Calculated properties

| formula | theory | remark | thermochemical threshold at 0 K [eV] |
|---|---|---|---|
| gas-phase electron-impact dissociative ionization e + WO2H → WO2⁺ + H + 2e | CCSD(T)//ωB97X-D3(BJ) | not checked against measurements; some of this molecule's thresholds have a large triples correction | 11.92 |
| gas-phase reaction e + Mn(OH)(CO)3 → CO⁺ + Mn(OH)(CO)2 + 2e | ωB97M-V//ωB97X-D3(BJ) | not checked against measurements; a ground state's spin is unsure | 15.14 |
| gas-phase dissociative electron attachment e⁻ + HfF4(OMe2) → HfF3(OMe2)⁻ + F | PBE0-D3(BJ)//ωB97X-D3(BJ) | not checked against measurements | 6.33 |
| Cl-loss channel forming SnCl(CO)⁻ in DEA to gaseous SnCl2(CO) | B2GP-PLYP-D3(BJ)//ωB97X-D3(BJ) | not checked against measurements | 2.46 |